Calculated properties

compound	space group	theory	formation energy [eV/atom]
triclinic Cr$_3$Nb$_5$Se$_{20}$	P1	r2SCAN+rVV10	-0.8
hexagonal CaRh$_6$Ge$_3$Si	P$\bar{6}$m2	DFT-r2SCAN	-0.8
SmCu2Ge2	I4/mmm, tetragonal	DFT-r2SCAN	-0.6
Y9Pt13	C2/m	DFT-r2SCAN	-1.2